* VTiCN [P4/mmm], +1% uniaxial strain along [001]: GFN1-xTB (tight binding) strain-induced change in total energy 1.085 meV atom⁻¹, axial stress under uniaxial loading (tensile positive) 3.383 GPa
* orthorhombic GeS: MACE-MPA-0 (machine-learned potential) (remark: doubtful: it includes the strain energy of another functional's geometry) E_form -0.26 eV per atom; vs experiment: formation enthalpy -17 kcal/mol (298 K)
* tetragonal SrTiRu2Si2 [P4mm, #99]: MACE-MPA-0 (machine-learned potential) volume per atom 20.1 Å3/atom
* tetragonal CaMnO2 [I41/amd, #141]: r²SCAN electron effective mass m* 0.95 m₀